DFT results

According to r2SCAN+SOC, a Sn substitutional on Ga (Sn_Ga) (site 2 of 3) in Ga4PtRh3Sr2 (P-4m2) (1 in 16) has a density of states within about 0.4 eV of the Fermi level of 0.400 states/eV per atom.
According to HSE03, the (10-10) surface of IrRhPd (P-3m1) (4.7 Å film) has a work function of 5.14 eV.
According to PET-OMAD-S (machine-learned potential), CN5Nb4Ta2 (C2/m) (remark: without LO-TO splitting) has a highest zone-center phonon frequency of 748 cm⁻¹.
According to HSE06, Al substituting for Sn in SnTe (Pnma) (1 in 16) (remark: doubtful: it includes the strain energy of another functional's geometry) has a substitution energy of 0.65 eV.
At the r²SCAN level, Bi2CsF7(1 0 0) (Cmmm) (7.3 Å film) shows a computed band gap of 4.33 eV.
According to HISS+SOC, Pb5S2Se2Te (Cm) (remark: doubtful: the cell's symmetry or starting geometry may have kept it from a lower structure) has a computed widest gap near the Fermi level of 0.286 eV and a computed gap between filled and empty levels of 0.286 eV.
According to PBEsol+DMFT, a neutral F vacancy (2-fold site) in VInSbF6 (P3) (27-atom cell) has a largest lasting moment of a d shell in the paramagnet of 2.965 μB and a largest instantaneous moment of a d shell of 3.008 μB.
At the optB86b-vdW level, AgAt(1 1 0) (F-43m) (7.0 Å film) shows an ionization potential of 5.44 eV.
According to PBEsol, AgGe2Ir (Pmn2_1) has a formation energy of -0.06 eV per atom.
According to HSE06, Pb2SeSrTe2 (C2) has a formation energy of -1.01 eV per atom.
At the LDA level, Co2Ir(1 0 0) (C2/m) (8.9 Å film) (remark: doubtful: it includes the strain energy of another functional's geometry) shows a surface energy of 3.78 J/m².
According to PET-OMat-S (machine-learned potential), HfIrCoAl (F-43m) has a shear modulus (Hill average) of 64.54 GPa, a Young's modulus (Hill average) of 173.7 GPa, an elastic constant C11 of 238.8 GPa, an elastic constant C12 of 162.4 GPa, an elastic constant C44 of 91.72 GPa and a Poisson's ratio (Hill average) of 0.346.
At the HSE06 level, a P substitutional on N (P_N) in N2Sc3Sn (P6_3/mmc) (1 in 12) shows a density of states within about 0.4 eV of the Fermi level of 0.197 states/eV per atom.
At the r2SCAN+rVV10 level, FeNb2(1 0 0) (I4/mmm) (4.7 Å film) shows a net magnetic moment of 0.65 μB per atom.
According to HSE06, AlCu2InS4(1 0 0) (I-42m) (13.5 Å film) has an ionization potential of 5.36 eV.
At the LDA level, BeS2Zn(0 1 0) (Pmc2_1) (12.5 Å film) (remark: doubtful: it includes the strain energy of another functional's geometry) shows a surface energy of 0.68 J/m².